DFT results

* MgZn4Te5 (I-4): HSE06 calculated band gap 2.36 eV
* YZr2Pd9 (P4/mmm): r²SCAN elongation of the equilibrium shape 1, flatness of the equilibrium shape 1.09, mean surface energy of the equilibrium shape 1.832 J/m², formation energy of a 5 nm particle -0.637 eV per atom, sphericity of the equilibrium shape 0.95
* Bi2SeS2 (R-3m): r2SCAN+D4 calculated band gap 1.14 eV
* Hf4C3As(10-12) (P6_3/mmc): r²SCAN surface energy 2.31 J/m²
* orthorhombic TiNiSi (Pnma): r²SCAN formation energy -0.87 eV per atom
* VFe(211) (Pm-3m): r²SCAN surface energy 2.67 J/m²
* Ga2TeS5(01-2) (P1): r2SCAN+rVV10 surface energy 0.42 J/m²
* Ba3Au2 (R-3), (10-11) surface: r²SCAN adsorption energy of whole N2 in r2SCAN -1.23 eV